First-principles data

| Crystal | System | Method | Remark | eQV_zz/h at the ⁴⁵Sc nucleus [MHz] |
|---|---|---|---|---|
| aluminum nitride | Mg-on-Al substitution complexed with a Sc-on-Al substitution, charge 0, spin 1/2, about Cs symmetry, nucleus: Sc with 4 N at 2.04 to 2.05 Å, part of the defect, 4.98 Å from the atom with the most spin | PBEsol on HSE06 geometries | not checked against measurements | -9.94 |